crystal  symmetry  theory  remark  formation energy referenced to the Fm-3m phases of MgS and BaS [meV atom⁻¹]
BaMg3S4  Pm-3m, cubic  r2SCAN meta-GGA  doubtful: it includes the strain energy of another functional's geometry  382.7